Computed values

Dy2O2(CN2) (P-3m1, trigonal), absolute temperature 600 K by r2SCAN → frequency below which phonons contribute 50% of κL in 100 nm grains 88 cm-1, frequency below which phonons contribute 90% of κL in 100 nm grains 183 cm-1
PrYbS3 (Cmcm, orthorhombic), absolute temperature 600 K by r2SCAN → frequency below which phonons contribute 50% of κL in 100 nm grains 59 cm-1, frequency below which phonons contribute 90% of κL in 100 nm grains 137 cm-1
ScCrS3 (R-3, rhombohedral), absolute temperature 300 K by r2SCAN → frequency below which phonons contribute 50% of κL in 100 nm grains 97 cm-1, frequency below which phonons contribute 90% of κL in 100 nm grains 223 cm-1
Ba3CoRu2O9 (P-3m1, trigonal), absolute temperature 300 K by r2SCAN+U → frequency below which phonons contribute 50% of κL in 100 nm grains 84 cm-1, frequency below which phonons contribute 90% of κL in 100 nm grains 229 cm-1
Mg2MnSbO6 (P1), at 300 K by r2SCAN+U → frequency below which phonons contribute 50% of κL in 100 nm grains 110 cm-1, frequency below which phonons contribute 90% of κL in 100 nm grains 288 cm-1
In2Se3 (Cc), at 600 K by r2SCAN+rVV10 → frequency below which phonons contribute 50% of κL in 100 nm grains 29 cm-1, frequency below which phonons contribute 90% of κL in 100 nm grains 70 cm-1
spinel MgAl2S4, absolute temperature 600 K by r2SCAN → frequency below which phonons contribute 50% of κL in 100 nm grains 91 cm-1, frequency below which phonons contribute 90% of κL in 100 nm grains 262 cm-1
CaZn(CO3)2 (R-3, rhombohedral), absolute temperature 600 K by r2SCAN → frequency below which phonons contribute 50% of κL in 100 nm grains 85 cm-1, frequency below which phonons contribute 90% of κL in 100 nm grains 231 cm-1
Y2RhSbO7 (Imma, orthorhombic), absolute temperature 300 K by r2SCAN → frequency below which phonons contribute 50% of κL in 100 nm grains 83 cm-1, frequency below which phonons contribute 90% of κL in 100 nm grains 256 cm-1
Li6ZnO4 (P42/nmc, tetragonal), absolute temperature 300 K by r2SCAN → frequency below which phonons contribute 50% of κL in 100 nm grains 98 cm-1, frequency below which phonons contribute 90% of κL in 100 nm grains 357 cm-1
LiMnPO4 (Cmcm), at 600 K by r2SCAN+U → frequency below which phonons contribute 50% of κL in 100 nm grains 100 cm-1, frequency below which phonons contribute 90% of κL in 100 nm grains 312 cm-1
HgZnSeS (R3m, rhombohedral), absolute temperature 300 K by r2SCAN+rVV10 → frequency below which phonons contribute 50% of κL in 100 nm grains 68 cm-1, frequency below which phonons contribute 90% of κL in 100 nm grains 114 cm-1
LaBiO4 (C2/c, monoclinic), absolute temperature 300 K by r2SCAN → frequency below which phonons contribute 50% of κL in 100 nm grains 70 cm-1, frequency below which phonons contribute 90% of κL in 100 nm grains 279 cm-1
MnCrVSe4 (Cm, monoclinic), absolute temperature 600 K by r2SCAN → frequency below which phonons contribute 50% of κL in 100 nm grains 62 cm-1, frequency below which phonons contribute 90% of κL in 100 nm grains 125 cm-1
Hg2Ge2AsP3 (C2, monoclinic), absolute temperature 600 K by r2SCAN → frequency below which phonons contribute 50% of κL in 100 nm grains 44 cm-1, frequency below which phonons contribute 90% of κL in 100 nm grains 132 cm-1
Rh2UO6 (P42/mnm, tetragonal), absolute temperature 600 K by r2SCAN → frequency below which phonons contribute 50% of κL in 100 nm grains 89 cm-1, frequency below which phonons contribute 90% of κL in 100 nm grains 233 cm-1